Compound & Functional & Work per unit area to separate the interface into two free surfaces [J m⁻²] & Shortest interfacial contact distance [angstrom] & Potential step due to the interface dipole [eV] \\
\hline
Fm-3m GeTe(100) on P42/nmc ZrO2(001) & r2SCAN+rVV10 & 0.400 & 2.00 & -0.0224 \\
CdCN2(01-12) [R-3m]/La2Si2O7(001) [P2_1/c] junction & r2SCAN+rVV10 & 0.771 & 2.20 & -0.436 \\